crystal & space group & case & theory & remark & result \\
\hline
selenium-doped GaAs (F-43m) with a dopant concentration of 8.1×10²⁰ atoms/cm³ (3.7% of the arsenic replaced) & - & periodic array of neutral dopants, at the undoped r2SCAN lattice, no spin-orbit coupling & TASK on r2SCAN geometries & not checked against measurements & Fermi energy measured from the bottom of the conduction band for rigid filling of the undoped host bands with as many electrons 0.693 eV; density of states at the Fermi energy for a rigid-band model of the pristine host with equal electron density 3.7e+21 per eV per cm³ \\
shorted metal-ferroelectric-metal structure of Pca2_1 Hf$_{0.5}$Zr$_{0.5}$O$_{2}$(001) with W(110) as top and bottom electrodes & - & 8 cation planes thick, ordered alloy, bcc W strained to fit the film, abrupt single-domain model, polarization counted from cubic fluorite, with 1/2 O added and 1/2 H added for each outermost cation at its top interface, polarized away from the top interface & RPBE on r2SCAN+rVV10 geometries & not checked against measurements; includes any change in the interface's reconstruction & energy change from the stoichiometric interface (relative to O2 and H2 at 0 K, uncorrected) -3.64 eV per OH added \\
Rh-Rh contact between fcc (111) faces with interfacial O at 28.4 at/nm² & - & listed from the bottom up, close-packed rows parallel, the two leads twinned & LAK + Landauer transport & the same calculation in r2SCAN missed its lab check on sharp joins of pure metals; an idealized interface & areal resistance 7.76 fΩ m²; average electron reflection coefficient 94.5 %; conductance per area from the Landauer formula 0.1218 ×10¹⁵ S/m² \\
clean (111) facet of Cu & - & bis(cyclopentadienyl)ruthenium adsorbed on a full inhibitor layer of butanethiol (bound by BuSH → C4H9S* + ½ H2; 6.1 per nm²), less one molecule per cell,, 1.48 nm² cell & rev-vdW-DF2//r2SCAN+rVV10 & not checked against measurements & molecular ΔE$_{ads}$ (negative for binding) -0.12 eV \\
first transition state in the aqueous cleavage of the Si-O bond of Si(CH3)3-OSiH3 (a cluster model of a low-k organosilicate) by acetic acid & - & 3 further explicit waters, etchant at 1 mol/L, associative path; at this point: Si-O forms & ωB97M-V/SMD//B3LYP-D4 & - & Wiberg bond order (WBO) of the silicon–oxygen bond to the leaving group 0.47; IAO charge on the central Si atom 1.49 e; IAO partial charge of the leaving oxygen atom -0.99 e; WBI of the forming Si–O bond 0.26 \\
first transition state in the aqueous cleavage of the Si-C bond of Si(CH3)3-CH3 (a cluster model of a low-k organosilicate) by HF & - & 3 further explicit waters, etchant at 1 mol/L, direct path with no adduct; at this point: H transfer & ωB97M-V/SMD//B3LYP-D4 & - & Wiberg bond order (WBO) of the silicon–carbon bond to the leaving group 0.45; IAO charge on the central Si atom 1.50 e; IAO partial charge of the leaving carbon atom -0.85 e \\
isolated neutral O–Ta atom pair & - & lowest electronic state found, relative to the separate atoms & scalar-relativistic LDA & not checked against measurements & interaction energy ΔE$_{int}$ at 0.5 Å 849.1 eV; interaction energy ΔE$_{int}$ at 0.6 Å 461.1 eV; interaction energy ΔE$_{int}$ at 0.7 Å 253.5 eV \\
Mo(110) with its terrace covered by 3.6 Br per nm² & - & etch step *MoBr3 + *Br → MoBr4(g) (the Mo is an adatom, and takes Br from the terrace), 1.12 nm² cell & transition-state theory on r2SCAN+rVV10 & not checked against measurements; the products lie above the transition state & log10 of the unimolecular rate constant in s⁻¹ at 25 °C, intermediate to transition state 6.8; log10 of the unimolecular rate constant in s⁻¹ at 250 °C, intermediate to transition state 9.1; log10 of the unimolecular rate constant in s⁻¹ at 600 °C, intermediate to transition state 10.3 \\
amorphous multicomponent oxide with In, Ga and Zn cations in a mole ratio of 3:2:1 & - & O atom (bonded to 3 In and 1 Ga; 2.60 Å from the defect) at an O vacancy (charge 0; the missing O was bonded to 2 In and 2 Ga; nearest metals In at 2.1 Å, In at 2.1 Å, Ga at 2.1 Å, Ga at 2.4 Å and In at 3.5 Å) & LAK on r2SCAN geometries & such values missed their lab check; a learned potential made the glass & NQCC C_Q for ¹⁷O -3.38 MHz \\
free-standing wurtzite (P6_3mc) ZnO(0001) slab with 6 cation layers & - & 2×2 cell, with 2 × (NH2⁻ added on the positive face and H⁺ added on the negative face) per 36 Å² cell & r2SCAN+rVV10 & not checked against measurements & surface stress σ$_{s}$ parallel to the 6.46 Å side of the cell (+ tensile, − compressive) 2.09 N/m; surface stress in the in-plane direction orthogonal to the 6.46 Å edge of the surface cell (positive values tensile) 0.09 N/m; surface shear stress magnitude along the 6.46 Å cell vector 0.01 N/m \\
the gas-phase dissociative ionization e⁻ + SO2Cl2 → SOCl2 + O⁺ + 2 e⁻ & - & - & B2GP-PLYP-D3(BJ)//ωB97X-D3(BJ) & not checked against measurements & reaction threshold energy from thermochemistry at 0 K 17.55 eV \\
NH$_{3}$* + I* → NH$_{2}$* + HI* on RhAl(110) (Al/Rh termination) & - & - & harmonic transition-state theory on rev-vdW-DF2 & this method missed its lab check on barriers & log10 of the forward rate constant in s⁻¹ at 200 °C, per site at unit coverages -5.4; log10 of the forward rate constant in s⁻¹ at 300 °C, per site at unit coverages -2.4; log10 of the forward rate constant in s⁻¹ at 400 °C, per site at unit coverages -0.3; lg(k$_{rev}$/s⁻¹) at 300 °C, site-normalised, unit coverages 11.9 \\
Lu atom adsorbed on Lu-terminated C15-Al$_{2}$Lu(100) & - & ideal cut, lowest-energy termination & r2SCAN + transition-state theory with r2SCAN vibrations & this method missed its lab check on pure metals' adatoms; its lowest form is Lu on Al's site plus Al adatom; uses lower magnetic states in which it wasn't relaxed; this ideal face wouldn't be stable in equilibrium & common logarithm of the diffusion constant of an individual defect in cm² s⁻¹ at 300 °C along the faster of two perpendicular surface axes -11.8; log10 of the surface mass-transport diffusivity δD (cm³/s) at 100 °C along the faster of two perpendicular surface axes of the stoichiometric crystal -30.9; log10 of the surface mass-transport diffusivity δD (cm³/s) at 300 °C along the faster of two perpendicular surface axes of the stoichiometric crystal -23.6; log10 of the surface mass-transport diffusivity δD (cm³/s) at 400 °C along the faster of two perpendicular surface axes of the stoichiometric crystal -21.5 \\
InGaZnO$_{4}$ in a low-density amorphous state at 4.75 g/cm³ & - & O atom (bonded to 1 In and 2 Zn at 1.88 to 1.99 Å), defect-free, quenched sample 4 & DFT-r2SCAN & such values missed their lab check; a learned potential made the glass & NQCC C_Q for ¹⁷O 5.52 MHz; quadrupolar asymmetry parameter η$_{Q}$ 0.39 \\
loss of a neutral Sn atom on electron ionization of gaseous Sn(CF$_{3}$) to leave CF$_{3}$⁺ and 2 free electrons & - & - & CCSD(T)//ωB97X-D3(BJ) & not checked against measurements; an atom's spin-orbit lowering may be too small & reaction threshold energy from thermochemistry at 0 K 11.34 eV \\
the reaction cyclo[CCH2CH2CHCHCH2CH2CH]* → cyclo[CCH2CH2CHCHCHCH2CH]* + H* on Al-terminated θ-CuAl2(001) & - & - & r2SCAN+rVV10//rev-vdW-DF2 & not checked against measurements & reaction energy relative to isolated adsorbed species, without coadsorbate interactions 0.45 eV \\
amorphous multicomponent oxide with In, Ga and Zn cations in a mole ratio of 1:3:2 & - & O vacancy (charge +1; the missing O was bonded to 2 Ga and 2 Zn; nearest metals Zn at 1.6 Å, Ga at 1.8 Å, Ga at 2.3 Å, Zn at 2.4 Å and Ga at 3.4 Å) & DFT-r2SCAN & not checked against measurements; a learned potential made the glass; this form is never the stable one in HSE06 & root-mean-square width of the entire electron spin resonance spectrum arising from indium, gallium and hydrogen hyperfine interactions 88.8 mT; rms EPR linewidth ΔB$_{rms}$ (whole pattern, In, Ga and H hyperfine structure, top-contributing nucleus left out) 8.5 mT; spin PR (fraction of the ~170-atom supercell) 0.042 \\
O_i defect in amorphous In-Ga oxide, cation ratio In:Ga = 1:1 & - & at a site where it rests at charge 0 as a peroxide ion, with O bonded to In at 2.19 Å, In at 2.24 Å, Ga at 2.33 Å, and O bonded to Ga at 1.87 Å, In at 2.36 Å & DFT-HSE06 & a learned potential made the glass; not checked against measurements, and a related check on crystals missed; one site in one model & (0/2−) level relative to the valence band maximum 1.69 eV \\
α-ZrSi & Pnma & r2SCAN structure, axes b < c < a & LAK + Boltzmann transport with a constant mean free path & the same calculation in r2SCAN missed its lab check; a component's sign depends on the scattering that is assumed & low-field ordinary Hall constant at 295 K for a field applied along the a direction (positive if hole-like) -6.42 ×10⁻¹⁰ m³/C; ordinary low-field Hall coefficient R$_{H}$ for B ∥ b at 295 K (negative for electrons) -22.3 ×10⁻¹⁰ m³/C; normal Hall coefficient at 295 K in a weak magnetic field parallel to c (negative for n-type conduction) 0.335 ×10⁻¹⁰ m³/C; ordinary R$_{H}$ at 295 K (low-field limit, directional average, negative if electron-like) -9.48 ×10⁻¹⁰ m³/C \\
Cl⁺ fragment ion production via e⁻ + OsOCl$_{2}$ → OsOCl + Cl⁺ + 2e⁻ in the gas phase & - & - & ωB97M-V//ωB97X-D3(BJ) & not checked against measurements; includes a large, rough spin-orbit shift & reaction threshold energy from thermochemistry at 0 K 16.70 eV \\
the gas-phase dissociation CrOCl3 → CrCl3 + O & - & - & PBE0-D3(BJ)//ωB97X-D3(BJ) & not checked against measurements & bond cleavage energy at 0 K 3.65 eV \\
gas-phase dissociative electron attachment e⁻ + ZrCl3(OiPr) → ZrCl3 + OiPr⁻ & - & - & PBE0-D3(BJ)//ωB97X-D3(BJ) & not checked against measurements & reaction threshold energy from thermochemistry at 0 K 3.33 eV \\
a-SiO$_{2}$ slab with 4.1 surface OH per nm² & - & reaction O-[C3H9Si]* + RuCp2 → O-Ru(C5H5)* + [C3H9Si]C5H5 (RuCp2 = bis(cyclopentadienyl)ruthenium) at a full inhibitor layer of (dimethylamino)trimethylsilane (bound by SiMe3(NMe2) + H* → SiC3H9* + C2H7N; 2.8 per nm²), 1.45 nm² cell & ωB97M-V//r2SCAN+rVV10 & not checked against measurements; one patch of a glass that a learned potential made; the slab has a lower form & final-state energy with products adsorbed, relative to reactants at infinite separation 2.48 eV; ΔE$_{rxn}$ (separated reactants → separated products) 3.71 eV \\
Al$_{3}$O$_{3}$N in the amorphous state & - & one H2O molecule, at one cell's lowest site, centred 1.6 Å from the nearest atom of the undisturbed glass, closest contact H to O 1.52 Å & r2SCAN on r2SCAN+rVV10 geometries & not checked against measurements; a learned potential made the glass; bonds of the glass change; for the intact gas, which may also react with the glass & solution energy E$_{sol}$ (gas-phase reference, negative = bound) 0.57 eV \\